Computed values

Q: What does r2SCAN+rVV10 give for Pa6BCl15 [No. 229]?
A: The energy above hull (E_hull) is 84 meV per atom, the cohesive energy Ec is 5.01 eV/atom, the theoretical density is 5.20 g/cm^3 and the ΔHf (incl. SOC) is -1.955 eV/atom.